First-principles data

We ran RPBE on B sitting interstitially at the (211) twin boundary in MoSi$_2$ (C11b structure) (one solute atom per 0.85 nm²) (remark: not checked against measurements) and found that its ΔE$_{seg}$ for the preferred segregation site, vs an interstitial site in bulk MoSi$_2$ (<0 = bound) is -1.26 eV.

When interstitial oxygen at the coincidence boundary between the (110) face of tetragonal MoSi$_2$ and the Ti-terminated TiN(111) surface (one solute atom per 0.71 nm², matched at 4:9 surface cells, rotated by 0.1°, TiN strained by 0.9% and 0.6%) is calculated with PBEsol (remark: not checked against measurements; an idealized interface, with no sites tried inside the TiN), the ΔE$_{seg}$ for the preferred segregation site, vs an interstitial site in bulk MoSi$_2$ (<0 = bound) is -3.66 eV.